Calculated properties

Within transition-state theory on optB88-vdW//r2SCAN+rVV10, HfCl4 adsorbed on a full inhibitor layer of butylphosphonic acid (bound by BuPO3H2 → PC4H10O3* + ½ H2; 5.6 per nm²), less one molecule per cell, on clean TiN (100) facet (A = 1.78 nm² per cell) (remark: not checked against measurements; with estimated vibrations) is found to have an Arrhenius activation energy Ea,des for desorption of the intact molecule, T = 250 °C of 0.51 eV, a log10[k_des,mol (s⁻¹)] at 150 °C of 10.4, a log10[k_des,mol (s⁻¹)] at 250 °C of 11.6 and a log10[k_des,mol (s⁻¹)] at 350 °C of 12.3.